Crystal	Symmetry	Case	Method	Remark	Result
InAgPdAu	Pmmm, #47	-	MACE-MPA-0 (machine-learned potential)	-	lowest optical phonon frequency at Γ (imaginary shown as negative) 70.03 cm^-1
GaB3As4	R3m, #160	at 10 gigapascals	GGA-PBEsol	-	lowest optical phonon frequency at Γ (imaginary shown as negative) 55.72 cm^-1
InSe	C2/m	+0.75% biaxial strain in the (100) plane	HSE06+D3	-	lowest optical phonon frequency at Γ (imaginary shown as negative) 67.26 cm^-1
Co2MnAl	P4/mmm	-	GAM	doubtful	lowest optical phonon frequency at Γ (imaginary shown as negative) 132.4 cm^-1
GaRhS	Pmn21, #31	uniaxial strain ε = -2% along [010]	GGA-PBEsol	-	lowest optical phonon frequency at Γ (imaginary shown as negative) 85.93 cm^-1
SnPbSSe	R-3m, #166	under biaxial strain of -3% in the (0001) plane	GGA-PBEsol	-	lowest optical phonon frequency at Γ (imaginary shown as negative) 41.79 cm^-1
Nb2MgB6	P6/mmm, #191	-	GGA-PBEsol	-	lowest optical phonon frequency at Γ (imaginary shown as negative) 243.6 cm^-1; phonon-limited basal-plane resistivity at 300 K 9.348 μΩ cm; c-axis ρe-ph at 300 K 22.65 μΩ cm; EPC constant λ 0.281; electron mean free path at 300 K 15.09 nm
anti-NiAs-type niobium nitride	-	[1-100] axis strained by +1.5%, remaining dimensions unchanged	r²SCAN	-	lowest optical phonon frequency at Γ (imaginary shown as negative) 164.3 cm^-1
rhombohedral nickel carbide	-	uniaxial strain ε = +2% along [11-20]	HSE06	-	lowest optical phonon frequency at Γ (imaginary shown as negative) 130.9 cm^-1
SrClBr	R-3m, #166	-	optB88-vdW	-	lowest optical phonon frequency at Γ (imaginary shown as negative) 59.62 cm^-1
Al6GaP4As3	R3m, #160	under biaxial strain of -2% in the (11-20) plane	GGA-PBEsol	-	lowest optical phonon frequency at Γ (imaginary shown as negative) 42.96 cm^-1; average high-frequency dielectric constant 9.089; mean long-wavelength refractive index 3.015
Au2RbCs3Sb2	Pm, #6	-	GGA-PBEsol	-	lowest optical phonon frequency at Γ (imaginary shown as negative) 26.43 cm^-1
AlCuY2	P4/mmm, #123	-	HSE12s	-	lowest optical phonon frequency at Γ (imaginary shown as negative) 105.4 cm^-1
Cd2OS	P3m1, #156	at 1 gigapascals	r²SCAN	-	lowest optical phonon frequency at Γ (imaginary shown as negative) 39.88 cm^-1
Na3Sr3P2Sb	P-62m	-	PET-OMAD-S (machine-learned potential)	-	lowest optical phonon frequency at Γ (imaginary shown as negative) 74.91 cm^-1; κl,avg (300 K) 1.504 W/mK; lattice thermal conductivity perpendicular to the c axis at 300 K 1.467 W/mK; κL,c(300 K) 1.577 W/mK; mean κ_lat of the monoisotopic crystal at T = 300 K 1.506 W/mK
In4As2NP	Cm, #8	-	r²SCAN	-	lowest optical phonon frequency at Γ (imaginary shown as negative) 37.06 cm^-1